DFT results

Ti5Ag3 intermetallic in P4/mmm by PBEsol -> Debye temperature derived from elastic moduli 331.6 K
aluminum gallium nitride (AlGaN2) in P3m1, -2.4% [11-20] uniaxial strain by HSE06 -> theoretical energy gap 3.73 eV
Al8Pb intermetallic in I4/mmm by HSE06 -> frequency of the lowest Γ-point optical mode (negative values denote imaginary frequencies) 35.18 1/cm
In2GaAlSe4 in I-4, on the lattice of In2GaAlS4 by LDA -> theoretical direct gap Eg,dir 1.369 eV
SeO2 in Pmc2_1, ε_biax = -2% in the (010) plane by r²SCAN+D3(BJ) -> hole effective mass (harmonic mean over directions) 2.486 m_0, median energy of optical transitions 7.273 eV, E_strained − E_unstrained 3.546 meV/atom, direction-averaged in-plane stress σip (positive for tension) -1.796 GPa
hafnium tantalum carbide (HfTa2C) in Cmmm by PET-MAD-S 1.6 (machine-learned potential) -> volume per atom 16.0 A^3/atom
LiBiSi2O6 in R3 by G0W0+BSE -> index of refraction at 589 nm (excitons included) 2.153
ScRhNiSn in I-4m2, on the lattice of ScRhPtSn by PBEsol -> magnetization M 0.00 μB per atom
PbCaP2O8 in C2/c by MACE-MPA-0+D3(BJ) (machine-learned potential) -> volume per atom 13.5 A^3/atom
LiO2Cl in P4_2/ncm by SevenNet-l3i5+D3(BJ) (machine-learned potential) -> GH 10.68 GPa, isotropic Young's modulus in the Voigt–Reuss–Hill (VRH) scheme 26.44 GPa, elastic tensor component C11 26.20 GPa, elastic tensor component C12 10.39 GPa, elastic tensor component C13 12.88 GPa, elastic tensor component C33 27.34 GPa
Ni2Mn intermetallic in P-3m1 by LDA (remark: not the ground state) -> elastic tensor component C33 324.0 GPa, elastic tensor component C44 39.36 GPa, maximum local spin moment 2.048 μ_B, magnetocrystalline anisotropy energy E_MCA (positive favors an easy axis) 0.090 meV/atom, magneto-crystalline anisotropy energy (MAE) per volume (positive values favour an easy axis) 1.399 MJ/m³, orbital part of the moment on the most strongly magnetic element -0.002 μ_B
hafnium gallium carbide (Hf2GaC) in R3m by PET-OMAD-S (machine-learned potential) -> volume per atom 16.0 A^3/atom
barium lutetium selenide (Ba3Lu2Se6) in I4/mmm by vdW-DF-C09 -> electron effective mass m* 0.78 m_0
Si4AsN3O2 in P1, P1 order with 46% unlike pairs by SCAN (remark: doubtful: it includes the strain energy of another functional's geometry) -> E_rel (reference: P1 ordering, 54% unlike pairs) 0.001 meV/atom
Ag2Cu3Al5 intermetallic in Cm, ε_biax = -0.8% in the (100) plane by PET-OMAD-S (machine-learned potential) -> E_strained − E_unstrained 1.071 meV/atom, direction-averaged in-plane stress σip (positive for tension) -1.435 GPa
FeCoPdNi intermetallic in P2/m, ε_biax = -0.5% in the (001) plane by EAM (force field) -> E_strained − E_unstrained 0.570 meV/atom, direction-averaged in-plane stress σip (positive for tension) -1.527 GPa